Al(CH3)2Cl on mono-F-terminated Si(100)-2×1 (one F per dimer atom), coverage 0.85 per nm², reacted: split into AlCH3FCl (with F from the surface, on F) and CH3 (on Si), 1 Al-C bond opened | ωB97M-V//r2SCAN+rVV10 (remark: not checked against measurements; counts from the monomer, though the vapour can be largely dimers; other products may be lower) | adsorption energy of the reacted state relative to the gas-phase molecule (negative if exothermic) -2.38 eV
Zn(C2H5)2 on Cl-precovered Mo(110) (8.0 Cl/nm²), 1.12 nm² cell | RPBE//rev-vdW-DF2 (remark: the same calculation in rev-vdW-DF2 missed its lab check on clean surfaces; the layer rearranges into a higher form than its reference, and a lower one may exist) | adsorption energy E_ads (negative = bound) 1.40 eV
single Pb atom on free-standing ML 1T-ZrS2 with a top-bottom S vacancy pair at the shortest possible separation | rev-vdW-DF2 on r2SCAN+rVV10 geometries (remark: the same calculation in r2SCAN+rVV10 missed its lab check; the empty opening is metastable) | maximum binding energy over all sites, relative to the free atom (positive = bound) 2.82 eV | energy at the most stable site relative to an adatom on the pristine sheet -0.23 eV
clean TiN(100) surface, tricarbonyl(trimethylenemethane)ruthenium adsorbed on a full inhibitor layer of 1,2,4-triazole (bound by triazole → C2H2N3* + ½ H2; 5.6 per nm²), 1.78 nm² cell | transition-state theory on optB88-vdW//r2SCAN+rVV10 (remark: not checked against measurements; with estimated vibrations) | molecular desorption activation energy from the local Arrhenius slope at 250 °C 0.63 eV | log10 of the molecular desorption rate constant in s⁻¹ at 150 °C 10.0 | log10 of the molecular desorption rate constant in s⁻¹ at 250 °C 11.5 | log10 of the molecular desorption rate constant in s⁻¹ at 350 °C 12.4
Mo5Si3 (I4/mcm), (101) surface, outer planes as cut: Si/Mo/Mo/Si at depths of 0.0/0.4/1.1/1.5 Å, axes: 9.7 × 9.7 × 4.9 Å | r2SCAN+rVV10//rev-vdW-DF2 (remark: not checked against measurements) | E_surf (at mid-range chemical potentials) 2.83 J/m²
aqueous cleavage of the In-O bond of In(OH)2(H2O)-OSn(OH)3 (a cluster model of an oxide of In, Ga, Zn or Sn, such as IGZO or ITO) by HF with H3O⁺, 3 further explicit waters, etchant at 1 mol/L, its parts already together, a path on which the metal first binds the new group | r2SCAN-D4/SMD//B3LYP-D4 (remark: this method missed its lab check; includes the metal's uptake of water; the metal may hold too few waters; forms with a further bridge, which can be much lower, were left out) | Gibbs free energy of the reactant complex relative to the separated reactants at 25 °C -161.4 kJ/mol | G(TS1) − G(separated reactants) for In–F formation at 25 °C -124.4 kJ/mol | Gibbs free energy change from the separated reactants to the bond-intact intermediate bearing a new non-water ligand on the metal center at 25 °C -178.5 kJ/mol | Gibbs energy at 25 °C of the second transition state, where the indium–oxygen bond breaks, referenced to infinitely separated reactants -127.9 kJ/mol | ΔG_PC relative to isolated reactants (T = 25 °C) -159.9 kJ/mol
Cu (Fm-3m), substitutional Sb on the Cu site at the 1/2⟨110⟩ edge dislocation, Burgers vector 1/2⟨110⟩, line along ⟨112⟩, glide plane (111), one defect per 8.7 Å of line | DFT (PBEsol) | d_NN(Sb) at the dislocation core 2.56 Å | Löwdin charge on Sb at the dislocation core -0.72 e | distance of the lowest-energy site from the dislocation core centre 4.2 Å | ΔV/V (Voronoi) of its most favorable site in the clean core 5.8 %
α-cristobalite SiO2(101) surface with 4.9 single silanol groups/nm², reaction O-AlMe(OiPr)* + NH2 → O-Al(OiPr)(CH2)* + NH3 (hydrogen abstraction by a radical; following O-H* + AlMe2(OiPr) → O-AlMe(OiPr)* + CH4; the grafted Al is bonded to one O and one OH of the surface), 1.63 nm² cell | r2SCAN+rVV10 (remark: not checked against measurements) | net energy change from isolated reactants to isolated products -0.35 eV | reaction energy ΔE_r before product desorption, referenced to the separated reactants -1.06 eV | gaseous product desorption energy 0.71 eV
amorphous InGaZnO4 with 6.9 OH per nm², reaction Ru(tmm)(CO)3 → Ru(tmm)(CO)2* + CO (Ru(tmm)(CO)3 = tricarbonyl(trimethylenemethane)ruthenium) at a full inhibitor layer of (dimethylamino)trimethylsilane (bound by SiMe3(NMe2) + H* → SiC3H9* + C2H7N; 3.4 per nm²), 1.16 nm² cell, gas at 10 Pa | transition-state theory on r2SCAN+rVV10 (remark: not checked against measurements; a structure isn't fully relaxed; from a constrained structure, not a true saddle; one patch of a glass that a learned potential made; the final products' energy is unknown; the slab has a lower form; with estimated vibrations) | log10(net TOF / s⁻¹) at 150 °C, without competing reactions -40.7 | log10(net TOF / s⁻¹) at 250 °C, without competing reactions -33.1 | log10(net TOF / s⁻¹) at 350 °C, without competing reactions -27.8
amorphous indium gallium zinc oxide with an atomic ratio of In:Ga:Zn = 1:1:2, O atom (of a hydroxyl; neighbours Ga at 1.91 Å (which has 4 O), Zn at 2.00 Å (4 O); H at 0.968 Å; 0.97 Å from the defect) at interstitial H (charge +1; as a hydroxyl; nearest metals Ga at 2.4 Å, Zn at 2.5 Å, Ga at 3.2 Å, In at 3.3 Å and In at 3.6 Å) | HSE06 on r2SCAN geometries (remark: such values missed their lab check; a learned potential made the glass; the sign means little, as η is near 1) | ¹⁷O quadrupole coupling constant (C_Q) 6.63 MHz | η (EFG) 0.94
B1 MgO, Au interstitial | DD-RSH-CAM (remark: a lower state may be missing; spin-orbit coupling matters here, and is left out; less sure for a partly filled d or f shell; a charge may not be stable; the host's gap may be too wide; this method missed its lab check) | E(1+/0) - E_VBM 6.58 eV | E_CBM - E(1+/0) 1.95 eV
clean α-Al2O3(0001) surface, As atom (bonded to 3 H, and to Al of the surface) of intact adsorbed AsH3, coverage 0.73 per nm² | r2SCAN ΔSCF on r2SCAN+rVV10 geometries (remark: its lab check passed, but had no case like this; its calibration, in a metal, may not carry over) | As 3d5/2 core-electron binding energy (CEBE) from the adsorbate-free substrate's vacuum level on a scale anchored to one measured line 49.48 eV